Simulation summary

monoclinic HfO2 in P21/c, Ti on Hf's site, charge -2, spin 1, about C1 symmetry, nucleus: O with 3 Hf at 2.10 to 2.18 Å and 1 Ti at 2.25 Å, 2.25 Å from the atom with the most spin | DD-PBE0 on HSE06 geometries | ¹⁷O isotropic hyperfine coupling constant: 1.90 MHz | ¹⁷O dipolar hyperfine coupling T (A∥ = a_iso + 2T): -0.92 MHz | Voronoi spin population of the atom: 0.040 electrons
low quartz (SiO2), aluminum–germanium complex (Al_Si–Ge_Si), charge 0, spin 1/2, about C1 symmetry, nucleus: O with 1 Ge at 1.80 Å and 1 Al at 1.84 Å, with the most spin | hybrid DFT (HSE06) (remark: HSE06, which gave the structure, may spread the hole too far) | ¹⁷O isotropic hyperfine coupling constant: -44.1 MHz | ¹⁷O dipolar hyperfine coupling T (A∥ = a_iso + 2T): -115 MHz | ¹⁷O quadrupolar coupling constant C_Q: -11.3 MHz | η_Q: 0.84 | Voronoi spin population of the atom: 0.757 electrons | s-orbital spin population in the atom's PAW sphere: 0.011 electrons
α-Al2O3, aluminum self-interstitial (Al_i), charge +2, spin 1/2, about C3 symmetry, nucleus: O with 4 Al at 1.85 to 1.97 Å, 4.34 Å from the atom with the most spin, mean of 3 alike | r²SCAN on HSE06 geometries (remark: this charge is never the stable one; in a test radical the isotropic part was over 25% off the all-electron value) | ¹⁷O isotropic hyperfine coupling constant: -7.87 MHz | ¹⁷O dipolar hyperfine coupling T (A∥ = a_iso + 2T): -0.67 MHz